Calculated properties

cubic OsAl (No. 221), free-standing [110] nanowire (d = 0.99 nm), Al12Os12 per period, 24 atoms in total by DFT (r2SCAN) (remark: partly reconstructed from the ideal cut) => N(EF) 0.224 states/(eV atom)